Computed values

When the (10-10) surface of MoC (space group P63/mmc) (7.6 Å film) is calculated with SevenNet-0 (machine-learned potential), the specific surface energy is 2.28 J/m^2.
We ran rev-vdW-DF2 on 2H-WTe2 and found that its E_form is -0.05 eV/atom. Experimentally, WTe2 (Pmn21) has a formation enthalpy of -38 kJ/mol (single crystal, 298.15 K, fluorine combustion calorimetry).